{"formula": "(10-14) MgCl2", "case": "ligand transfer Cl* + BBr3 → Br* + BClBr2, which hands Br to a top Mg atom (originally bonded to 5 Cl), A = 1.56 nm² per surface cell", "xc": "r²SCAN+rVV10", "length of the new Br-Mg bond in the product [Å]": 2.54}